Calculated properties

Calculations on (2,4-dimethylpentadienyl)(ethylcyclopentadienyl)ruthenium adsorbed on a-Si₃N₄ with 4.3 NH₂/nm² and 4.3 NH/nm² (1.16 nm² cell) with r2SCAN+rVV10 (remark: not checked against measurements; one patch of a glass that a learned potential made; the slab has a lower form) yield an adsorption energy of the intact molecule, negative when bound of -0.96 eV.

With optB88-vdW//r2SCAN+rVV10, we obtain for methoxo(methyl)bis(methylcyclopentadienyl)hafnium adsorbed on a full inhibitor layer of butylphosphonic acid (bound by BuPO3H2 → PC4H10O3* + ½ H2; 5.7 per nm²), less one molecule per cell, on clean (0001) facet of Ru (1.57 nm² cell) (remark: not checked against measurements; includes a rearrangement of the surface; the reference layer relaxed to a lower form) an adsorption energy of the intact molecule, negative when bound of -1.09 eV.

Calculations on tricarbonyl(trimethylenemethane)ruthenium adsorbed on a full inhibitor layer of 3-hexyne (bound by hexyne → C6H9* + ½ H2; 2.8 per nm²) on TiN (100), bare (1.78 nm² cell) with optB88-vdW//r2SCAN+rVV10 (remark: not checked against measurements; its electronic state is in doubt) yield an adsorption energy of the intact molecule, negative when bound of -0.66 eV.

Calculations on HfCl4 adsorbed on non-crystalline HfO₂ with 6.7 surface OH groups per square nanometer (1.19 nm² cell) with ωB97M-V//r2SCAN+rVV10 (remark: not checked against measurements; one patch of a glass that a learned potential made) yield an adsorption energy of the intact molecule, negative when bound of -3.01 eV.

With optB88-vdW//r2SCAN+rVV10, we obtain for HfCl4 adsorbed on a full inhibitor layer of acetic acid (bound by AcOH + OH* → C2H3O2* + H2O; 3.9 per nm²) on non-crystalline Ta₂O₅ with 4.7 surface OH groups per square nanometer (1.27 nm² cell) (remark: not checked against measurements; one patch of a glass that a learned potential made; the slab has a lower form) an adsorption energy of the intact molecule, negative when bound of -1.81 eV.

With rev-vdW-DF2//r2SCAN+rVV10, we obtain for HfI4 adsorbed on a full inhibitor layer of bis(dimethylamino)dimethylsilane (bound by SiMe2(NMe2)2 → SiC4H12N* + C2H6N*; 1.3 per nm²) on clean (110) facet of W (1.48 nm² cell) (remark: not checked against measurements; it binds more strongly between the inhibitors) an adsorption energy of the intact molecule, negative when bound of -0.50 eV.

Calculations on pentakis(dimethylamido)tantalum adsorbed on a full inhibitor layer of bis(dimethylamino)dimethylsilane (bound by SiMe2(NMe2)2 + H* → SiC4H12N* + C2H7N; 0.7 per nm²) on methyl-functionalized amorphous SiO₂ (model of SiOCH) with 2.8 Si-CH₃/nm² and 1.4 OH/nm² (1.45 nm² cell) with r2SCAN+rVV10 (remark: not checked against measurements; one patch of a glass that a learned potential made; the slab may have a lower form) yield an adsorption energy of the intact molecule, negative when bound of -0.74 eV.

Calculations on Mo(C6H6)2 adsorbed on a full inhibitor layer of butanethiol (bound by BuSH → C4H9S* + ½ H2; 5.9 per nm²) on clean (110) facet of Mo (1.54 nm² cell) with rev-vdW-DF2//r2SCAN+rVV10 (remark: not checked against measurements; a structure isn't fully relaxed) yield an adsorption energy of the intact molecule, negative when bound of -0.25 eV.

Calculations on MoOCl4 adsorbed on amorphous Al2O3 with 7.2 F per nm² (1.11 nm² cell) with rev-vdW-DF2//r2SCAN+rVV10 (remark: not checked against measurements; includes a rearrangement of the surface; one patch of a glass that a learned potential made; the slab has a lower form) yield an adsorption energy of the intact molecule, negative when bound of -1.08 eV.

With optB88-vdW//r2SCAN+rVV10, we obtain for (cyclopentadienyl)tris(dimethylamido)hafnium adsorbed on a full inhibitor layer of diethyl sulfide (bound by Et2S → C4H9S* + ½ H2; 2.7 per nm²) on bare Cu(111) (1.48 nm² cell) (remark: not checked against measurements) an adsorption energy of the intact molecule, negative when bound of -0.94 eV.

Calculations on trichloro(cyclopentadienyl)hafnium adsorbed on Cu₂O(100) with 5.6×10¹⁴ cm⁻² bridging OH (copper native oxide model) (1.43 nm² cell) with HSE06-D3(BJ)//r2SCAN+rVV10 (remark: not checked against measurements; includes a rearrangement of the surface) yield an adsorption energy of the intact molecule, negative when bound of -1.59 eV.

With optB88-vdW//r2SCAN+rVV10, we obtain for tetrakis(dimethylamido)hafnium adsorbed on a full inhibitor layer of ethanol (bound by EtOH + OH* → C2H5O* + H2O; 4.5 per nm²), less one molecule per cell, on hydroxylated (1̄11) surface of monoclinic ZrO₂, with 4.5 bridging OH groups per nm² (1.33 nm² cell) (remark: not checked against measurements; includes a rearrangement of the surface) an adsorption energy of the intact molecule, negative when bound of -1.19 eV.

Calculations on butanethiol adsorbed on hydroxylated wurtzite ZnO(0001), with 5.6 bridging OH per nm² (1.08 nm² cell) with r2SCAN+rVV10 (remark: not checked against measurements; includes a rearrangement of the surface; the polar slab has an unscreened field) yield an adsorption energy of the intact molecule, negative when bound of -0.95 eV.